{"formula": "Al₂O₃ in its bulk form", "sg": "R-3c", "case": "etch reaction 1/2 Al2O3(s) + 3 Hacnac(g) → Al(acnac)3(g) + 1.5 H2O(g) (acnac = 4-iminopent-2-en-2-olate)", "xc": "r2SCAN+rVV10", "overall reaction energy per atom removed [eV]": 0.48}